VHfO4 (space group #109) by DFT (PBEsol) => lowest zone-centre optic mode frequency (negative when imaginary) 86.71 cm⁻¹
CoYLa (space group #71), uniaxially strained by +1.6% along [100] by HSE06 hybrid DFT (remark: without LO-TO splitting) => highest-frequency Γ mode without LO–TO splitting 181 cm⁻¹